Simulation summary

## Ga2Al3PAs4 (space group R3m)
PBEsol results
ΔEf: -0.4 eV/atom

## tetragonal ZnFe2MnN (space group P4/mmm, tetragonal), (110)-plane biaxial strain: +2%
PET-OMat-S (machine-learned potential) results
average volume per atom: 11 Å3/atom

## orthorhombic Ga5As4Sb (space group Imm2, orthorhombic)
r²SCAN results
average volume per atom: 24 Å3/atom

## trigonal MoHf2C3 (space group P-3m1, trigonal)
OFR2 results
remark: doubtful: it includes the strain energy of another functional's geometry
ΔEf: -0.8 eV/atom

## orthorhombic Zn2SiO4 (zinc silicate) (space group Cmmm, orthorhombic)
MACE-MPA-0 (machine-learned potential) results
Voigt–Reuss–Hill shear modulus: 48.46 GPa
Young's modulus (Voigt–Reuss–Hill average): 132.3 GPa
Poisson's ratio (Hill): 0.365
isotropic aggregate VP: 6.593 km s⁻¹
polycrystalline transverse sound velocity: 3.036 km s⁻¹
θD from the mean sound velocity: 471.9 K
observed: Zn2SiO4 (willemite, R-3): Debye temperature 815 K (298 K, calorimetric, effective value from room-temperature heat capacity)

## orthorhombic ZrSi2C3 (space group Imm2, orthorhombic), -3% axial strain in the [010] direction
HSE06 results
remark: without LO-TO splitting
highest optical phonon frequency at Γ: 810 1/cm

## monoclinic GaAg3La2 (space group Cm, monoclinic)
r²SCAN results
density of electronic states g(E) within roughly 0.2 eV on either side of the Fermi level: 0.658 states/eV per atom
directionally averaged bare plasma frequency: 2.958 eV
directionally averaged resistivity–mean free path product: 24.37 10⁻¹⁶ Ω m²

## rhombohedral TlCdN3O6 (space group R3, rhombohedral)
r²SCAN results
minimum optical phonon frequency ω_min at the Γ point (imaginary modes negative): 43.18 1/cm
direction-averaged optical dielectric constant: 3.290
directionally averaged long-wavelength refractive index: 1.814
signed birefringence (nε − nω): 0.004